First-principles data

Task: estimate the r²SCAN result for F at the Σ5 (310)[001] symmetric tilt grain boundary in fcc Au (substituting for Au 0.4 Å from the boundary plane, one solute atom per 0.54 nm²) (remark: this method missed its lab check; the solute relaxes over 1 Å off that site).
Answer: dopant or impurity segregation energy, bulk Au substitutional site as zero (negative if trapped) -0.19 eV